Computed values

compound, symmetry, system, theory, remark, most negative stable charge state [e]
HfO2, Pca21, W on Hf's site, hybrid DFT (HSE06), some electrons of W_Hf(-6) may be the host's own; W_Hf(-6) may not be converged; the host may rearrange around W_Hf(-6); shallow levels aren't counted, -6